{"compound": "Ce-doped m-HfO2 (P21/c), 6.25 cat% Ce", "system": "+3% biaxial strain relative to the polar phase's (001) plane, lowest-energy orientation for this phase, one Hf30Ce2O64 SQS cell", "method": "r2SCAN", "remark": "not checked against measurements", "shortest lattice parameter of the pseudocubic cell [angstrom]": 5.116, "intermediate pseudocubic lattice constant [angstrom]": 5.210, "maximum pseudocubic lattice parameter [angstrom]": 5.426}
{"compound": "(11-23)[1-100] STGB in hcp Zr", "method": "PBEsol", "remark": "the same calculation in r2SCAN missed its lab check; a lower structure may exist; may depend on the cell's size; the boundary is a wide layer", "specific grain boundary energy [J/m²]": 0.680}